LaSi5 (Immm) | r2SCAN meta-GGA | volume: 19 Å³ per atom
Sr3H5F (Cmcm) | r2SCAN meta-GGA | volume: 16 Å³ per atom